crystal, theory, d(adsorbate–site) [angstrom], vacuum level shift [eV]
H2O on LiCl(001) at −1% strain, PBE-D3, 2.02, -0.19
C2H4 on Ca in MgO(001) at +1% strain, PBE-D3, 3.03, -0.23
PH3 on the Zn site of Zn-doped MgO(001), PBE-D3, 2.75, -0.38
H2O on NaF(001) at −2% strain, PBE-D3, 2.57, 0.061